{"formula": "Cd3ZnO4", "sg": "Pm", "case": "+5.4% shear strain between [001] and [010]", "xc": "optB88-vdW", "energy relative to the unstrained cell [meV/atom]": 2.587, "shear stress [GPa]": 1.006}
{"formula": "Rb2NaP", "sg": "P6_3/mmc", "case": "(0001) plane strained biaxially by +0.75%", "xc": "DFT (PBEsol)", "energy relative to the unstrained cell [meV/atom]": 0.327, "mean in-plane stress, positive in tension [GPa]": 0.256}
{"formula": "InAlPAs", "sg": "R3m", "case": "+0.5% biaxial strain in the (0001) plane", "xc": "r2SCAN meta-GGA", "energy relative to the unstrained cell [meV/atom]": 0.581, "mean in-plane stress, positive in tension [GPa]": 0.779}
{"formula": "YSc2AlN4", "sg": "Cmmm", "case": "(010) plane strained biaxially by +3.6%", "xc": "PET-OMat-S (machine-learned potential)", "energy relative to the unstrained cell [meV/atom]": 24.01, "mean in-plane stress, positive in tension [GPa]": 8.376}
{"formula": "BiSbSTeSe", "sg": "Cm", "case": "(100) plane strained biaxially by +2%", "xc": "rVV10", "energy relative to the unstrained cell [meV/atom]": 5.078, "mean in-plane stress, positive in tension [GPa]": 1.293}
{"formula": "orthorhombic LaGaO3", "sg": "Pnma", "case": "+1.5% biaxial strain in the (001) plane, other dimensions held", "xc": "CHGNet 0.3.0+D3(BJ) (machine-learned potential)", "energy relative to the unstrained cell [meV/atom]": 5.886, "mean in-plane stress, positive in tension [GPa]": 4.774}
{"formula": "hcp cadmium metal", "case": "uniaxial strain ε = -1.5% along [11-20]", "xc": "MACE-MPA-0 (machine-learned potential)", "energy relative to the unstrained cell [meV/atom]": 0.741, "uniaxial stress, positive in tension [GPa]": -0.728}
{"formula": "ordered Sn0.2Ge0.8Se0.8Te0.2", "sg": "R3m", "case": "(0001) plane strained biaxially by +0.75%", "xc": "r2SCAN meta-GGA", "energy relative to the unstrained cell [meV/atom]": 0.696, "mean in-plane stress, positive in tension [GPa]": 0.579}
{"formula": "SiC", "sg": "P-6m2", "case": "-0.5% uniaxial strain along [11-20]", "xc": "vdW-DF3-opt1", "energy relative to the unstrained cell [meV/atom]": 0.531, "uniaxial stress, positive in tension [GPa]": -2.342}
{"formula": "ordered Sn0.125Si0.875", "sg": "R3", "case": "(0001) plane strained biaxially by +4.5%", "xc": "DFT (PBEsol)", "energy relative to the unstrained cell [meV/atom]": 33.24, "mean in-plane stress, positive in tension [GPa]": 5.682}
{"formula": "RbLiWO4", "sg": "I-4", "case": "-3.6% [001] uniaxial strain, lateral dimensions fixed", "xc": "DFT-LDA", "energy relative to the unstrained cell [meV/atom]": 3.436, "uniaxial stress, positive in tension [GPa]": -1.718}
{"formula": "TiPtSi", "sg": "F-43m", "case": "(001) plane strained biaxially by +0.5%", "xc": "PET-MAD-S 1.6 (machine-learned potential)", "energy relative to the unstrained cell [meV/atom]": 0.525, "mean in-plane stress, positive in tension [GPa]": 1.073}